{"compound": "CoMnNi", "space_group": "I4mm", "method": "GGA-PBEsol", "remark": "not the ground state", "ΔHf [eV per atom]": 0.12}